When Li₃LuY₂As₄ (#166) is calculated with DFT (r2SCAN), the density is 5.61 g/cm^3, the energy above the convex hull of competing phases is 8 meV per atom, the E_coh is 4.27 eV/atom and the density of states at the Fermi energy is 0.04 per eV per atom.

When cobaltic fluoride (#87) is calculated with r2SCAN+U, the highest magnetic moment on any atom is 3.10 μB, the μ_0M is 0.00 T and the ferromagnetic stabilization energy relative to the lowest competing magnetic order is -164.3 meV per magnetic atom. As measured, CoF3 (R-3c) has an ordered moment of 4.4 μB (for Co, 4.2 K).

When (PI₄)(PO₂I₂) (#1) is calculated with optB86b-vdW, the atomic volume is 35.2 Å3/atom.

When rubidium dibromoiodate (#62) is calculated with r2SCAN+rVV10, the ΔE_f is -1.09 eV/atom.